amorphous phase of In-Ga-Zn-O with 3:2:1 cation stoichiometry, O atom (neighbours Zn at 2.09 Å (which has 4 O), In at 2.10 Å (7 O), In at 2.13 Å (5 O), In at 2.14 Å (6 O); 3.76 Å from the defect) at interstitial H (charge -1; as H on metal; nearest metals Zn at 1.7 Å, Zn at 1.8 Å, Ga at 3.1 Å, Zn at 3.1 Å and Ga at 3.2 Å) by r2SCAN ΔSCF (remark: not checked against measurements; a learned potential made the glass; usually not the lowest form at this charge; without the cell's charged background, about 0.2 eV higher per unit of positive charge) -> O 1s core-level shift (CLS) from the mean O binding energy in the pristine film -0.78 eV